Simulation summary

Ga3In2P3S3 (space group Pm), neutral Ga vacancy (next to 4 P), pure-element reservoirs, 33-atom supercell | DFT (r2SCAN) (remark: doubtful) | formation enthalpy 4.93 eV
BaIn2PdPt (space group P4/nmm), neutral Ba self-interstitial, pure-element reservoirs, 30-atom supercell | DFT-PBEsol | formation enthalpy 1.97 eV